DFT results

* triclinic KWB3O8 (P1, no. 1): DD-r2SCANH with spin-orbit coupling smallest vertical gap relative to the band gap Eg, both from DD-r2SCANH 0.31 eV
* rhombohedral Cu2GaRhO4 (R-3m, no. 166): DD-r2SCANH with spin-orbit coupling smallest vertical gap relative to the band gap Eg, both from DD-r2SCANH 0.66 eV